Simulation summary

Compound, Symmetry, System, Theory, Result
Pb1 Pt6 Ta1, "Cmmm, orthorhombic", "chemically ordered, Cmmm", PBEsol, electronic density of states near the Fermi level (within about 0.4 eV) 0.575 states/eV per atom; total energy with respect to the P4/mmm-ordered phase 51.03 meV per atom
rhombohedral KNbO3, -, "(11-20) plane strained biaxially by -4.5%, remaining dimensions unchanged", SCAN+rVV10, calculated Eg 2.37 eV